PET-OMat-S (machine-learned potential) predicts that a cobalt dopant on a platinum site (site 1 of 3) in BaPt2P3 (No. 14) (1 out of 8) has a substitution energy of 1.14 eV.
rSCAN predicts that Mg4BC (P3m1) has a density of states within about 0.4 eV of the Fermi level of 0.268 states/eV per atom.
vdW-DF-C09 gives a neutral tellurium-on-yttrium antisite in YTe2 (No. 129) (24-atom host supercell) (remark: doubtful: the cell's symmetry or starting geometry may have kept it from a lower structure) a density of states within about 0.4 eV of the Fermi level of 0.323 states/eV per atom.
PET-OMat-S (machine-learned potential) predicts that Bi7SbP6Se2 (No. 8) has a transverse speed of sound in a polycrystal of 1.524 km/s and an elastic Debye temperature of 169.0 K.
SevenNet-0 (machine-learned potential) gives BaCa3Au2O4Cl2 (No. 6) a formation energy of -2.13 eV per atom.
PBEsol predicts that a (010)-oriented surface of AgCu5 (No. 65) (10.9 Å slab) has a surface energy of 1.87 J/m².
PBEsol gives Zn2Si2PSbAs2 (No. 5) (remark: doubtful) a static dielectric constant of 15.5.
HSE06 gives PbSnRu2O6 (No. 146) a density of states within about 0.4 eV of the Fermi level of 0.029 states/eV per atom, a spin polarisation near the Fermi level of -87.45 % and a largest spin moment on one atom of 1.166 μB.
HSE06+D3 gives Hf2ZrTiS8 (No. 6) a lattice constant a of 8.586 Å, a lattice constant b of 3.576 Å, a lattice constant c of 8.619 Å, a density of 4.725 g/cm³, a mean distance to the nearest neighbour of 2.485 Å and a β of the conventional cell of 91.98 °.
PBEsol predicts that a (100)-oriented surface of Sr4Au2N (No. 139) (7.6 Å slab) has a density of states within about 0.2 eV of the Fermi level of 0.596 states/eV per atom.
MACE-MPA-0 (machine-learned potential) gives the (110) surface of Mg2SeTe (I-42d) (4.4 Å film) a surface energy of 0.32 J/m².
PBE0 gives Nb2Ir2GaSb (No. 122) a shear modulus (Hill average) of 86.50 GPa, a Young's modulus (Hill average) of 226.9 GPa, an elastic constant C11 of 300.0 GPa, an elastic constant C12 of 152.5 GPa, an elastic constant C13 of 151.9 GPa and an elastic constant C33 of 295.7 GPa.
LDA gives Mg2Al3GaTe8 (No. 5) a mean electron effective mass of 0.44 electron masses.
v2-sregTM predicts that a (101)-oriented surface of Mg2Y3Sc (No. 123) (13.9 Å slab) has a density of states within about 0.2 eV of the Fermi level of 1.545 states/eV per atom.
r2SCAN+rVV10 predicts that a (101)-oriented surface of ScTi2Co3 (No. 123) (11.3 Å slab) (remark: doubtful) has a work function of 3.64 eV.
rev-vdW-DF2 gives Ta8Cr15Mo (R-3m) a density of states within about 0.4 eV of the Fermi level of 1.079 states/eV per atom.